Simulation summary

SevenNet-0+D3(BJ) (machine-learned potential) run on ScB₇N₈ (Cm), +3% uniaxial strain along [010], other dimensions held finished: strain energy = 15.97 meV/atom, uniaxial stress (tension positive) = 17.86 GPa
AM05 run on zinc silicon nitride (ZnSiN₂) (P3m1), +1.2% biaxial strain in the (0001) plane finished: strain energy = 3.168 meV/atom, direction-averaged in-plane stress σip (positive for tension) = 4.585 GPa
PET-MAD-S 1.6 (machine-learned potential) run on TiZrBa₂O₆ (P4/mmm), +1% uniaxial strain along [110] finished: strain energy = 1.115 meV/atom, uniaxial stress (tension positive) = 2.557 GPa
PBEsol run on B1 lithium chloride, +2.4% biaxial strain in the (110) plane, other dimensions held finished: strain energy = 4.228 meV/atom, direction-averaged in-plane stress σip (positive for tension) = 1.855 GPa
PBE+D3(BJ) run on zirconium(IV) chloride (ZrCl₄) (P2/c), +0.75% shear strain between [010] and [001] finished: strain energy = 0.049 meV/atom, τ_shear = 0.073 GPa
PET-OMAD-S (machine-learned potential) run on HfTiGeSi3 (C2), -1% uniaxial strain along [100] finished: strain energy = 1.233 meV/atom, uniaxial stress (tension positive) = -2.609 GPa
PET-OMat-S+D3(BJ) (machine-learned potential) run on Zn2As2O7 (C2/m), +1.5% biaxial strain in the (100) plane, other dimensions held finished: strain energy = 4.605 meV/atom, direction-averaged in-plane stress σip (positive for tension) = 3.869 GPa
SevenNet-0 (machine-learned potential) run on CSi9 (Cm), -1.2% uniaxial strain along [001] finished: strain energy = 1.012 meV/atom, uniaxial stress (tension positive) = -1.488 GPa
PET-OMat-S (machine-learned potential) run on W2MoC3 (P-6m2), -1% uniaxial strain along [11-20] finished: strain energy = 2.131 meV/atom, uniaxial stress (tension positive) = -6.330 GPa
PBEsol run on Ge₅Si (P3m1), -2% biaxial strain in the (0001) plane finished: strain energy = 10.46 meV/atom, direction-averaged in-plane stress σip (positive for tension) = -3.847 GPa
r²SCAN run on Li₂AsPS₆ (Cm), +2% biaxial strain in the (100) plane finished: strain energy = 1.524 meV/atom, direction-averaged in-plane stress σip (positive for tension) = 0.615 GPa
PBE run on tetragonal Tl2201, +4.5% uniaxial strain along [110], other dimensions held (remark: doubtful) finished: strain energy = 11.13 meV/atom
PET-OMat-S (machine-learned potential) run on TiTaCo6 (P4/mmm), -2% uniaxial strain along [100] finished: strain energy = 2.467 meV/atom, uniaxial stress (tension positive) = -3.283 GPa
PET-OMat-S+D3(BJ) (machine-learned potential) run on Mg₈S₄Se₃Te (P3m1), +0.75% biaxial strain in the (0001) plane finished: strain energy = 0.789 meV/atom, direction-averaged in-plane stress σip (positive for tension) = 0.650 GPa
r²SCAN run on NbTaP₂ (Imm2), -3% biaxial strain in the (010) plane finished: strain energy = 31.74 meV/atom, direction-averaged in-plane stress σip (positive for tension) = -10.78 GPa
MACE-MPA-0 (machine-learned potential) run on AlB₂N₃ (Cmc2₁), -0.8% biaxial strain in the (010) plane finished: strain energy = 1.669 meV/atom, direction-averaged in-plane stress σip (positive for tension) = -4.577 GPa
PBEsol run on Cd₅S₄Se (R3m), -1.6% biaxial strain in the (10-10) plane finished: strain energy = 3.562 meV/atom, direction-averaged in-plane stress σip (positive for tension) = -1.264 GPa
SevenNet-l3i5 (machine-learned potential) run on BiSnCuAu (P3m1), +1% biaxial strain in the (11-20) plane finished: strain energy = 0.939 meV/atom, direction-averaged in-plane stress σip (positive for tension) = 0.654 GPa
PBE run on TaBiPb₂O₆ (Amm2), +2.4% biaxial strain in the (001) plane, other dimensions held finished: strain energy = 9.560 meV/atom, direction-averaged in-plane stress σip (positive for tension) = 3.678 GPa
r²SCAN run on Ti₂SrPbO₆ (Fm3̄m), +2% uniaxial strain along [001], other dimensions held finished: strain energy = 4.335 meV/atom, uniaxial stress (tension positive) = 5.995 GPa
PBE run on In3AlO6 (R3), +0.8% biaxial strain in the (0001) plane finished: strain energy = 1.497 meV/atom, direction-averaged in-plane stress σip (positive for tension) = 2.749 GPa
Stillinger-Weber (force field) run on Zn₂HgCdS₄ (P3m1), +2% biaxial strain in the (0001) plane finished: strain energy = 7.905 meV/atom, direction-averaged in-plane stress σip (positive for tension) = 2.794 GPa
PBEsol run on Al₃Ga₂CuO₈ (Cm), +1.12% shear strain between [001] and [010] (remark: doubtful: the cell may not be fully relaxed) finished: strain energy = 0.303 meV/atom, τ_shear = 0.805 GPa
MACE-MPA-0 (machine-learned potential) run on CuPt₅Mn₆ (Pmmm), -2.4% biaxial strain in the (010) plane finished: strain energy = 6.818 meV/atom, direction-averaged in-plane stress σip (positive for tension) = -3.054 GPa
LDA run on ferroelectric orthorhombic hafnia, +3% biaxial strain in the (001) plane finished: strain energy = 28.18 meV/atom, direction-averaged in-plane stress σip (positive for tension) = 13.40 GPa
PET-OMAD-S (machine-learned potential) run on Ge₅SiN₈ (I4̄), +2% biaxial strain in the (001) plane, other dimensions held finished: strain energy = 11.62 meV/atom, direction-averaged in-plane stress σip (positive for tension) = 8.162 GPa
r²SCAN run on tetragonal BTO, -0.8% biaxial strain in the (110) plane finished: strain energy = 1.822 meV/atom, direction-averaged in-plane stress σip (positive for tension) = -2.401 GPa
MACE-MPA-0 (machine-learned potential) run on tetragonal CoLa₂O₄ (I4/mmm), +2% biaxial strain in the (110) plane finished: strain energy = 6.972 meV/atom, direction-averaged in-plane stress σip (positive for tension) = 3.990 GPa
EAM (force field) run on NiPt₂Fe (Pmmm), -2.4% uniaxial strain along [001] finished: strain energy = 3.372 meV/atom, uniaxial stress (tension positive) = -3.731 GPa
CHGNet 0.3.0+D3(BJ) (machine-learned potential) run on Mo3WS8 (Pmm2), +0.8% biaxial strain in the (010) plane finished: strain energy = 1.645 meV/atom, direction-averaged in-plane stress σip (positive for tension) = 1.977 GPa
GFN1-xTB (tight binding) run on In2PAs (P-4m2), +4.5% uniaxial strain along [001] finished: strain energy = 6.759 meV/atom, uniaxial stress (tension positive) = 1.863 GPa
PBEsol run on GaIn₄P₂As₃ (Imm2), +3% biaxial strain in the (100) plane, other dimensions held finished: strain energy = 20.20 meV/atom, direction-averaged in-plane stress σip (positive for tension) = 3.800 GPa